First-principles data

1. gas-phase proton-transfer reaction Hf(CH₃O)₄ + HCl → Hf(CH₃O)₃Cl + CH₃OH: ωB97M-V on a saddle from the learned potential OrbMol-v2 (remark: not checked against measurements; DFT didn't confirm this saddle) saddle-point electronic energy on the singlet PES relative to the reactant asymptote -25.6 kJ mol⁻¹
2. amorphous In-Ga-Zn oxide (In:Ga:Zn = 1:3:6), O atom (neighbours Ga at 1.90 Å (which has 4 O), Zn at 1.99 Å (4 O), Zn at 2.02 Å (4 O), Zn at 2.10 Å (5 O)), defect-free, quenched sample 4, 1 eV broadening, energy scale calibrated to ZnO's measured peak: r²SCAN with half a core hole (remark: not checked against measurements; a learned potential made the glass) oxygen K-edge photoabsorption cross section at peak 1 of 2 1.13 Mb, O K-edge absorption cross section at the 2nd of 2 peaks 1.09 Mb
3. Si(111) surface with each topmost Si atom bonded to one H atom, etch step (*Si)GeHCl2 + HF(g) → *SiH + GeHCl2F(g) (HF breaking the last Ge-Si back bond), lateral cell size: 1.15 nm²: HSE06-D3(BJ)//r²SCAN+rVV10 with a CCSD(T) cluster correction (remark: r2SCAN+rVV10 missed its lab check on barriers) activation barrier relative to the adsorbed reactants 2.42 eV, transition-state energy minus the sum of the isolated reactant energies 2.22 eV, Ea,rev (from adsorbed products) 2.33 eV
4. WOI3 adsorbed on W(110): r²SCAN+rVV10//rev-vdW-DF2 (remark: the same calculation in rev-vdW-DF2 missed its lab check on binding energies; some starts fell apart, so it may be short-lived) Gibbs adsorption energy within the harmonic approximation at 200 °C and 10 Pa -5.25 eV, Gibbs adsorption energy within the harmonic approximation at 300 °C and 10 Pa -4.94 eV, Gibbs adsorption energy within the harmonic approximation at 400 °C and 10 Pa -4.62 eV